{"compound": "Ga on Hf's site near the interface of amorphous HfO2 on amorphous InGa3Zn2O8", "system": "5.8 Å into the amorphous HfO2 from interface 2, at a site bonded to 7 O", "method": "TASK", "remark": "one site in one model; the glass itself may hold the carrier; includes a wider rearrangement of the stack; involves a charge at which the stack's own anions bond to each other; the same calculation in HSE06 missed its lab check", "+1/-1 CTL referenced to the VBM of amorphous InGa3Zn2O8 [eV]": 0.01}